At the harmonic transition-state theory on r2SCAN+rVV10//rev-vdW-DF2 level, the Ir(acac)(CO)2* → Ir(CO)2* + acac* step on Ir(211) with 7.7 CO per 100 Å² preadsorbed (1.82 nm² cell, acac: acetylacetonate) (remark: the same calculation in rev-vdW-DF2 missed its lab check on clean surfaces' barriers; may be too fast, as any rise to the separated fragments isn't counted) shows a log10 of the probability of reaction per impinging gas molecule at 300 °C, provided the layer does not block it of 0.0.

According to harmonic transition-state theory on RPBE//rev-vdW-DF2, the dissociation of adsorbed Al(CH3)2Cl into adsorbed Al(CH3)2 and Cl on Al/Ni-terminated NiAl(110) at a preadsorbed Ni coverage of 22.4 nm⁻² (0.94 nm² cell) (remark: the surface itself rearranges; the layer rearranges into a higher form than its reference, and a lower one may exist) has a log10 of the reaction probability per gas-surface collision at 300 °C of 0.0.

At the harmonic transition-state theory on RPBE//rev-vdW-DF2 level, (CH3)3CNH2* → (CH3)3CNH* + H* on Mo(110) precovered with 2.7 CH2CHCH2/nm² (1.12 nm² cell) (remark: the barrier may be too high, as the path starts above the reactants' lowest state; any barrier to entering the layer is left out; may be too fast, as any rise to the separated fragments isn't counted) shows a log10 of the probability of reaction per impinging gas molecule at 300 °C, provided the layer does not block it of -14.9.

According to harmonic transition-state theory on r2SCAN+rVV10//rev-vdW-DF2, the reaction SiH3Cl* → SiH2Cl* + H* on Si-terminated tetragonal MoSi2(112) precovered with 16.9 F per nm² (1.24 nm² cell) (remark: the same calculation in rev-vdW-DF2 missed its lab check on clean surfaces' barriers; the layer has a lower arrangement that the search missed; the surface itself rearranges; the layer rearranges into a higher form than its reference, and a lower one may exist; may include a further rebuilding of the surface) has a log10 of the probability of reaction per impinging gas molecule at 300 °C, provided the layer does not block it of -15.3.

According to harmonic transition-state theory on RPBE//rev-vdW-DF2, the SiH3N(CH3)2* → SiH2N(CH3)2* + H* elementary reaction on Si-terminated PtSi ((011) facet, axes b < a < c) with an Cl precoverage of 6.3 per nm² (1.58 nm² cell) (remark: may be too fast, as any rise to the separated fragments isn't counted) has a log10 of the probability of reaction per impinging gas molecule at 300 °C, provided the layer does not block it of -28.6.

According to harmonic transition-state theory on optB88-vdW//rev-vdW-DF2, the reaction Ru(CH2CHCHCH2)(CO)3* → Ru(CH2CHCHCH)(CO)3* + H* on Ru(0001) precovered with 10.1 H per nm² (1.59 nm² cell) (remark: the same calculation in rev-vdW-DF2 missed its lab check on clean surfaces' barriers; the search may have missed a lower arrangement of the layer; may be too fast, as any rise to the separated fragments isn't counted) has a log10 of the probability of reaction per impinging gas molecule at 300 °C, provided the layer does not block it of 0.0.

At the harmonic transition-state theory on rev-vdW-DF2 level, the dissociation of adsorbed (CH3)2NNH2 to adsorbed CH3N(CH2)NH2 and H on Rh(111) with 1.9 preadsorbed acetylacetonate ligands per nm² (1.57 nm² cell, acac: acetylacetonate) (remark: this method missed its lab check on clean surfaces' barriers; the barrier may be too high, as the path starts above the reactants' lowest state; any barrier to entering the layer is left out; may be too fast, as any rise to the separated fragments isn't counted) shows a log10 of the probability of reaction per impinging gas molecule at 300 °C, provided the layer does not block it of 0.0.

At the harmonic transition-state theory on RPBE//rev-vdW-DF2 level, the reaction Ru(chd)(CO)3* → Ru(cyclo[CH2CHCHCHCHCH])(CO)3* + H* on Al-terminated RuAl(100) precovered with 1.2 chd per nm² (1.61 nm² cell, chd: 1,3-cyclohexadiene) (remark: any barrier to entering the layer is left out; may be too fast, as any rise to the separated fragments isn't counted) shows a log10 of the probability of reaction per impinging gas molecule at 300 °C, provided the layer does not block it of -20.8.

At the harmonic transition-state theory on rev-vdW-DF2 level, Co(CO)3(NO)* → Co(CO)3* + NO* on H-precovered, Si-terminated CoSi2(111) (8.1 H/nm²) (1.12 nm² cell) (remark: this method missed its lab check on clean surfaces' barriers; counts from the reactant's rearranged layer; the top may be too high, as its layer is in a higher form than the reactant's; any barrier to entering the layer is left out; DFT didn't follow the whole path; may be too fast, as any rise to the separated fragments isn't counted) shows a log10 of the probability of reaction per impinging gas molecule at 300 °C, provided the layer does not block it of -4.9.

According to harmonic transition-state theory on RPBE//rev-vdW-DF2, the reaction Si3H8* → SiH3SiHSiH3* + H* on Ni/Si-terminated NiSi(111) precovered with 8.6 CO per nm² (1.16 nm² cell) (remark: the barrier may be too high, as the path starts above the reactants' lowest state; the surface itself rearranges; the layer rearranges into a higher form than its reference, and a lower one may exist) has a log10 of the probability of reaction per impinging gas molecule at 300 °C, provided the layer does not block it of -32.5.

At the harmonic transition-state theory on optB88-vdW//rev-vdW-DF2 level, the reaction AlH3(N(CH3)3)* → AlH2(N(CH3)3)* + H* on Al/Ir-terminated IrAl(110) precovered with 6.8 Cl per nm² (1.02 nm² cell) (remark: the same calculation in rev-vdW-DF2 missed its lab check on clean surfaces' barriers; the saddle has no imaginary mode on a rigid slab; any barrier to entering the layer is left out; may be too fast, as any rise to the separated fragments isn't counted) shows a log10 of the probability of reaction per impinging gas molecule at 300 °C, provided the layer does not block it of 0.0.

According to harmonic transition-state theory on optB88-vdW//rev-vdW-DF2, the reaction TiF4* → TiF3* + F* on Al-terminated Al3Ti(110) precovered with 7.1 CH3 per nm² (1.4 nm² cell) (remark: the same calculation in rev-vdW-DF2 missed its lab check on clean surfaces' barriers; the layer has a lower arrangement that the search missed; counts from the reactant's rearranged layer; the top may be too high, as its layer is in a higher form than the reactant's; the search may have missed a lower arrangement of the layer; the layer is metastable; may be too fast, as any rise to the separated fragments isn't counted) has a log10 of the probability of reaction per impinging gas molecule at 300 °C, provided the layer does not block it of -4.3.

According to harmonic transition-state theory on rev-vdW-DF2, the elementary step SiHCl3* → SiCl3* + H* on the Si termination of TaSi2(10-12) at 15.7 nm⁻² F precoverage (1.53 nm² cell) (remark: this method missed its lab check on clean surfaces' barriers; the layer has a lower arrangement that the search missed; the surface itself rearranges; counts from the reactant's rearranged layer; the top may be too high, as its layer is in a higher form than the reactant's; the search may have missed a lower arrangement of the layer; may include a further rebuilding of the surface; may be too fast, as any rise to the separated fragments isn't counted) has a log10 of the probability of reaction per impinging gas molecule at 300 °C, provided the layer does not block it of -18.3.

According to harmonic transition-state theory on rev-vdW-DF2, SiH2Cl2(ads) → SiH2Cl(ads) + Cl(ads) on TiSi2(111) (C54 phase, Si termination, F precoverage 15.4 nm⁻²) (1.36 nm² cell) (remark: this method missed its lab check on clean surfaces' barriers; the layer has a lower arrangement that the search missed; the surface itself rearranges; counts from the reactant's rearranged layer; may include a further rebuilding of the surface) has a log10 of the probability of reaction per impinging gas molecule at 300 °C, provided the layer does not block it of -15.7.

At the harmonic transition-state theory on r2SCAN+rVV10//rev-vdW-DF2 level, the elementary step NbI5* → NbI4* + I* on the Si termination of NbSi2(10-12) at 9.8 nm⁻² H precoverage (1.53 nm² cell) (remark: the same calculation in rev-vdW-DF2 missed its lab check on clean surfaces' barriers; the surface itself rearranges; the layer rearranges into a higher form than its reference, and a lower one may exist; any barrier to entering the layer is left out; may be too fast, as any rise to the separated fragments isn't counted) shows a log10 of the probability of reaction per impinging gas molecule at 300 °C, provided the layer does not block it of 0.0.

According to harmonic transition-state theory on r2SCAN+rVV10//rev-vdW-DF2, the reaction WO2Cl2* → WO2Cl* + Cl* on Si-terminated tetragonal WSi2(112) precovered with 18.5 W per nm² (1.24 nm² cell) (remark: the same calculation in rev-vdW-DF2 missed its lab check on clean surfaces' barriers; the surface itself rearranges; the layer is metastable; may be too fast, as any rise to the separated fragments isn't counted) has a log10 of the reaction probability per gas-surface collision at 300 °C of 0.0.

According to harmonic transition-state theory on optB88-vdW//rev-vdW-DF2, the reaction Co(tmeda)Cl2* → Co(tmeda)Cl* + Cl* on Co/Si-terminated CoSi(100) precovered with 3.8 I per nm² (1.56 nm² cell, tmeda: tetramethylethylenediamine) (remark: the same calculation in rev-vdW-DF2 missed its lab check on clean surfaces' barriers; the search may have missed a lower arrangement of the layer; any barrier to entering the layer is left out; may be too fast, as any rise to the separated fragments isn't counted) has a log10 of the probability of reaction per impinging gas molecule at 300 °C, provided the layer does not block it of 0.0.